silanol-terminated SiO<sub>2</sub>(101) in the α-cristobalite structure, α<sub>OH</sub> = 4.9 OH/nm² (single silanols only), reaction O-H* + Cr(acac)3 → O-Cr(acac)2* + Hacac (first ligand exchange), 1.63 nm² cell by r2SCAN+rVV10 (remark: not checked against measurements; a structure isn't fully relaxed) → pre-reaction adsorption energy, negative when bound -1.49 eV, reaction energy ΔE, separated reactants → separated products 0.18 eV, reaction energy at the most stable site found, from separated reactants to separated products -0.47 eV, ΔE<sub>rxn</sub> from the separated reactants to the adsorbed products, prior to desorption -1.29 eV
(111) surface of germanium with one F atop every top-layer Ge atom, etch step (*Ge)3GeF + HCl(g) → (*Ge)2GeClF + *GeH (HCl breaking the Ge-Ge back bond), 1.25 nm² cell by RPBE//r2SCAN+rVV10 (remark: not checked against measurements) → binding energy of the reactant on the surface before reaction (negative if bound) 0.23 eV, reaction energy ΔE<sub>r</sub> from the isolated reactants to the product 0.93 eV